Calculated properties

At the DFT (PBEsol) level, a (0001)-oriented PdAu<sub>6</sub> surface in No. 166 shows a work function of 5.0 eV. At the DFT (r2SCAN) level, a (10-17)-oriented ScNi<sub>6</sub>Ge<sub>4</sub> surface in No. 166 shows a work function of 4.4 eV. At the r²SCAN+U ΔSCF, scaled to measurement level, Y<sub>6</sub>MgSi<sub>2</sub>S<sub>14</sub> in No. 143 shows an estimated E<sub>abs</sub> (Ce³⁺, lowest 4f→5d) of 2.62 eV. According to RPBE, a (01-12)-oriented YCuAl<sub>2</sub> surface in No. 166 has an E<sub>ad</sub> of C using RPBE of 2.29 eV.